First-principles data

At the PET-OMat-S (machine-learned potential) level, La2Cu2GeGa (space group P-6m2) shows a volume of 22.5 Å^3/atom.
At the r²SCAN level, Lu3CoNi2 (space group P4/mmm) shows a volume of 17.6 Å^3/atom.